r2SCAN run on V5Cr in Cmmm finished: Im ε_inter at ħω = 3 eV = 23, Im ε_inter at ħω = 5 eV = 8.0
r2SCAN run on La2IrGa in P21/m, 193Ir Mössbauer spectrum finished: isomeric shift of iridium referred to Ir metal = 2.16 mm/s
r2SCAN run on Ba2ScO3Cl in P4/nmm finished: E_form = -3.3 eV per atom
r2SCAN shifted to the HSE06 gap run on Li3Y3HfS8 in R-3m finished: index of refraction at 589 nm for light polarized perpendicular to the c-axis = 2.55, real part of the refractive index for E ∥ c at 589 nm = 2.38